[r²SCAN+SOC] CaGePt (001) (No. 14), 10.5 Å film (remark: doubtful: it includes the strain energy of another functional's geometry): surface energy γ = 1.4 J/m2
[r²SCAN] MnHgSe2 (R-3m), (11-20) surface, 5.0 Å film: surface energy γ = 0.5 J/m2
[PBEsol] AlGa₃InP₅ (100) (No. 44), 7.8 Å film: surface energy γ = 0.8 J/m2
[PBEsol] Ge₄HfTi (010) (No. 38), 7.4 Å film: surface energy γ = 1.7 J/m2
[r²SCAN] Pd6Ge2S (P-62m), (10-10) surface, 6.0 Å film: surface energy γ = 1.4 J/m2
[r²SCAN] Mg₄SbSn (101) (No. 123), 15.7 Å film: surface energy γ = 0.5 J/m2
[PET-MAD-S 1.6 (machine-learned potential)] Au₂MgYZn₂ (11-20) (No. 164), 8.9 Å film: surface energy γ = 1.3 J/m2
[r²SCAN+D3(BJ)] P₃Ru (001) (No. 2), 10.9 Å film: surface energy γ = 2.2 J/m2
[r²SCAN+D3(BJ)-ATM] OSc₆Sn₂ (0001) (No. 164), 15.3 Å film: surface energy γ = 1.5 J/m2
[GAM] Pd₂Si₂Zr (010) (No. 36), 22.4 Å film (remark: doubtful: it includes the strain energy of another functional's geometry): surface energy γ = 1.7 J/m2
[optB88-vdW] PtSbSe (110) (No. 31), 9.6 Å film (remark: doubtful: it includes the strain energy of another functional's geometry): surface energy γ = 0.6 J/m2
[r²SCAN] Hg₂S₃Zn (100) (No. 36), 12.1 Å film: surface energy γ = 0.2 J/m2
[HSE06] BaAgCuSb2 (P4/nmm), (100) surface, 9.4 Å film (remark: doubtful: it includes the strain energy of another functional's geometry): surface energy γ = 0.6 J/m2
[r²SCAN] CoGa₅Ir₆ (001) (No. 71), 19.1 Å film (remark: doubtful: it includes the strain energy of another functional's geometry): surface energy γ = 1.5 J/m2
[HSE06] Cs₂H₅N (010) (No. 8), 4.4 Å film: surface energy γ = 0.1 J/m2
[PBEsol] InGa2BAs4 (Cm), (010) surface, 9.8 Å film: surface energy γ = 0.5 J/m2